DFT results

Task: estimate the r2SCAN+rVV10 result for Y7Te2 [Pnma, #62].
Answer: DOS(E_F) (with SOC) 0.56 per eV per atom

Q: What does r2SCAN+rVV10 give for In3Sb2 [P-3m1, #164]?
A: The DOS(E_F) (with SOC) is 0.34 per eV per atom.

Q: What does r²SCAN give for MnCuAu5 [P4/mmm, #123]?
A: The DOS(E_F) (with SOC) is 0.23 per eV per atom.

Task: estimate the r2SCAN+rVV10 result for Ba6TeSe3Cl2 [C2/m, #12].
Answer: DOS(E_F) (with SOC) 0.33 per eV per atom

Task: estimate the r²SCAN result for NbPdPtAl [P4mm].
Answer: DOS(E_F) (with SOC) 0.57 per eV per atom

Task: estimate the r2SCAN+rVV10 result for Na3Pa2NpTe6 [C2/m, #12].
Answer: DOS(E_F) (with SOC) 0.37 per eV per atom

Q: What does r²SCAN give for Hf4CoN2 [Cmcm, #63]?
A: The DOS(E_F) (with SOC) is 0.38 per eV per atom and the cohesive energy including spin-orbit coupling is 6.74 eV/atom.

Q: What does r²SCAN give for LaHfPd4Al2 [P-6m2, #187]?
A: The DOS(E_F) (with SOC) is 0.68 per eV per atom.